Computed values

[r2SCAN] In6GaP6Sb (Cm, monoclinic), neutral Ga_In (site 2 of 6), 42-atom supercell: average outward displacement of the defect's nearest neighbors = -0.142 Å, maximum host-atom displacement Δr_max = 0.148 Å
[r2SCAN] Ca4Pd2Au (R-3m), neutral Au-on-Pd antisite, 28-atom cell: average outward displacement of the defect's nearest neighbors = 0.037 Å, maximum host-atom displacement Δr_max = 0.056 Å
[r2SCAN] B4PAsSb2 (I-42m, tetragonal), neutral Sb_As, 32-atom supercell: average outward displacement of the defect's nearest neighbors = 0.113 Å, maximum host-atom displacement Δr_max = 0.114 Å
[r2SCAN] Rh3Ni2 (I4/mmm, tetragonal), neutral v_Rh (next to 4 Ni and 8 Rh), 25-atom supercell: average outward displacement of the defect's nearest neighbors = -0.030 Å, maximum host-atom displacement Δr_max = 0.042 Å
[HSE06] lacroixite (NaAlPO4F), neutral Al_P, 48-atom supercell: average outward displacement of the defect's nearest neighbors = 0.184 Å, maximum host-atom displacement Δr_max = 0.238 Å
[r2SCAN] HfPdZn4 (P4/mmm), neutral Zn vacancy (13-fold site), 24-atom cell: average outward displacement of the defect's nearest neighbors = -0.051 Å, maximum host-atom displacement Δr_max = 0.218 Å
[r2SCAN] Au2In3Sn (P-4m2), neutral In vacancy (site 1 of 3), 24-atom cell: average outward displacement of the defect's nearest neighbors = 0.020 Å, maximum host-atom displacement Δr_max = 0.119 Å
[r2SCAN] ZrNH (F-43m, cubic), neutral v_N, 48-atom supercell: average outward displacement of the defect's nearest neighbors = 0.118 Å, maximum host-atom displacement Δr_max = 0.214 Å
[r2SCAN] In4Ga2P3As3 (Pm), neutral Ga-on-In antisite (site 1 of 4), 24-atom cell: average outward displacement of the defect's nearest neighbors = -0.125 Å, maximum host-atom displacement Δr_max = 0.152 Å
[r2SCAN] YOs2Si2 (I4/mmm, tetragonal), neutral Os_Si, 25-atom supercell: average outward displacement of the defect's nearest neighbors = 0.004 Å, maximum host-atom displacement Δr_max = 0.036 Å
[r2SCAN] Pb2Cd2S3Te (P1, triclinic), neutral Cd_Pb (next to 5 S and 1 Te), 32-atom supercell: average outward displacement of the defect's nearest neighbors = -0.126 Å, maximum host-atom displacement Δr_max = 0.392 Å
[r2SCAN] AlBAs2 (P1, triclinic), neutral v_As (site 1 of 6), 24-atom supercell: average outward displacement of the defect's nearest neighbors = -0.058 Å, maximum host-atom displacement Δr_max = 0.587 Å
[r2SCAN] Ag2CuSnTe4 (I-42m), neutral Sn-on-Cu antisite, 32-atom cell: average outward displacement of the defect's nearest neighbors = 0.253 Å, maximum host-atom displacement Δr_max = 0.253 Å
[r2SCAN+D3(BJ)] Ta2ReS5Se (Cm), neutral Ta vacancy, 36-atom cell: average outward displacement of the defect's nearest neighbors = -0.003 Å, maximum host-atom displacement Δr_max = 0.200 Å
[r2SCAN] Y3ZrRh4 (P4/mmm, tetragonal), neutral v_Y (14-fold site), 32-atom supercell: average outward displacement of the defect's nearest neighbors = -0.002 Å, maximum host-atom displacement Δr_max = 0.262 Å
[r2SCAN] RbMnCl2Br (I4/mcm, tetragonal), neutral v_Rb, 40-atom supercell: average outward displacement of the defect's nearest neighbors = 0.039 Å, maximum host-atom displacement Δr_max = 0.135 Å
[r2SCAN] SnGe4Si (Pm, monoclinic), neutral Si_Sn (next to 4 Ge), 24-atom supercell: average outward displacement of the defect's nearest neighbors = -0.149 Å, maximum host-atom displacement Δr_max = 0.198 Å
[HSE06] Mg2CdZnTe4 (R3m), neutral Mg-on-Cd antisite, 32-atom cell: average outward displacement of the defect's nearest neighbors = -0.036 Å, maximum host-atom displacement Δr_max = 0.038 Å
[r2SCAN] Zr4GaSnN2 (P-6m2, hexagonal), neutral v_N, 32-atom supercell: average outward displacement of the defect's nearest neighbors = 0.042 Å, maximum host-atom displacement Δr_max = 0.051 Å
[r2SCAN] Nb3Zn (Pm-3n, cubic), neutral Zn_Nb, 32-atom supercell: average outward displacement of the defect's nearest neighbors = 0.002 Å, maximum host-atom displacement Δr_max = 0.085 Å
[HSE06] Cd4S3Se (Pm, monoclinic), neutral v_Se, 32-atom supercell: average outward displacement of the defect's nearest neighbors = -0.254 Å, maximum host-atom displacement Δr_max = 0.702 Å
[r2SCAN] In3GaTeS3 (Pm, monoclinic), neutral v_In (next to 1 Ga, 1 S and 4 Te), 32-atom supercell: average outward displacement of the defect's nearest neighbors = 0.084 Å, maximum host-atom displacement Δr_max = 0.804 Å
[r2SCAN] Li2InGaSe4 (I-4, tetragonal), neutral Ga_Li (site 1 of 2), 40-atom supercell: average outward displacement of the defect's nearest neighbors = 0.275 Å, maximum host-atom displacement Δr_max = 0.287 Å
[r2SCAN] Ba2NiGe (R3m, rhombohedral), neutral v_Ba (site 2 of 2), 28-atom supercell: average outward displacement of the defect's nearest neighbors = 0.002 Å, maximum host-atom displacement Δr_max = 0.105 Å
[r2SCAN] Sc5Ga2Si (Fmmm, orthorhombic), neutral Ga_Sc (14-fold site), 32-atom supercell: average outward displacement of the defect's nearest neighbors = -0.022 Å, maximum host-atom displacement Δr_max = 0.084 Å
[r2SCAN] CuF3 (copper(III) fluoride) (P6322, hexagonal), neutral v_F, 24-atom supercell: average outward displacement of the defect's nearest neighbors = 0.108 Å, maximum host-atom displacement Δr_max = 0.216 Å
[r2SCAN] orthorhombic TiNiSi (Pnma), neutral Ni-on-Ti antisite, 24-atom cell: average outward displacement of the defect's nearest neighbors = -0.026 Å, maximum host-atom displacement Δr_max = 0.091 Å
[r2SCAN] CdIn2GeN4 (I-42m, tetragonal), neutral v_Cd, 32-atom supercell: average outward displacement of the defect's nearest neighbors = 0.157 Å, maximum host-atom displacement Δr_max = 0.157 Å
[PBEsol] ScAgTe2 (P2/m, monoclinic), neutral Ag_Te (site 2 of 2), 32-atom supercell: average outward displacement of the defect's nearest neighbors = -0.086 Å, maximum host-atom displacement Δr_max = 0.820 Å
[r2SCAN] Na2TlNbO4 (I-42m), neutral O vacancy, 32-atom cell: average outward displacement of the defect's nearest neighbors = 0.020 Å, maximum host-atom displacement Δr_max = 0.351 Å
[r2SCAN] Ti4CoPd (P4/mmm, tetragonal), neutral v_Ti (13-fold site), 24-atom supercell: average outward displacement of the defect's nearest neighbors = -0.025 Å, maximum host-atom displacement Δr_max = 0.224 Å
[r2SCAN] Ti2MoC2Si (P63mc, hexagonal), neutral v_C (next to 6 Ti), 48-atom supercell: average outward displacement of the defect's nearest neighbors = 0.066 Å, maximum host-atom displacement Δr_max = 0.075 Å